When HfIrAg [Cmcm] is calculated with OFR2, the calculated band gap is 0.00 eV.
We ran PBEsol+DMFT on CuCo₄ [I4/m] and found that its largest lasting moment of a d shell in the paramagnet is 0.831 μB, its largest instantaneous moment of a d shell is 1.614 μB and its mass enhancement of the quasiparticles is 2.363.